DFT results

We ran r2SCAN+rVV10 on the CoB(001)/Ba$_5$Nb$_4$O$_{15}$(0001) interface and found that its shortest interatomic distance across the interface is 2.02 Å and its potential step due to the interface dipole is 2.84 eV.

We ran a dielectric-dependent hybrid with spin–orbit coupling on the Pb$_{0.5}$Sr$_{0.5}$TiO$_3$/KSb$_{0.75}$Nb$_{0.25}$O$_3$ interface, (001) orientation, at the in-plane lattice constant of PbTiO$_3$ (remark: this method failed a lab check: barrier for electrons) and found that its conduction band lineup (second layer measured from the first layer) is -0.861 eV.

We ran r2SCAN+rVV10 with HSE06 band edges on Nb(110)/Al-terminated LiAlO$_2$(101) and found that its barrier height Φ$_{Bn}$ is 2.70 eV.

When In in place of Si at the interface of WSi2(110) on Si(111) (0.49×10¹⁴ per cm²) is calculated with r2SCAN (remark: the contact is strongly strained; an idealized interface; this method failed its lab check), the solute segregation energy ΔE$_{seg}$ referenced to a bulk-like site in Si is -0.98 eV and the segregation energy E$_{seg}$ from the WSi$_2$ interior is -2.37 eV.